BaFe2Nb2O9 in Fmm2 / r2SCAN+U / E above hull 107 meV per atom / ρ 4.80 g/cm^3
RbAg(HF2)2 in I222 / r²SCAN / average volume per atom 14.0 Å³/atom